DFT results

DFT (r2SCAN) predicts that the 4H polytype of SiC (P6₃mc) with zinc substituted for 6.25% of its silicon atoms (3.0×10²¹ dopants per cm³) (neutral dopant in a periodic supercell, hexagonal site with 4 C neighbors, undoped r2SCAN lattice parameters, 3m site symmetry, without SOC) (remark: not checked against measurements; another form is close in energy, and other methods may prefer it; its carriers are neither clearly free nor bound) has a host-core-aligned shift of the conduction band minimum (CBM) with doping of 0.289 eV, a Bloch spectral weight of the CB edge of 92 %, a zinc character of the conduction band edge of 2.8 % and a difference in conduction band edge energy between spin channels (minority minus majority) of 0.015 eV.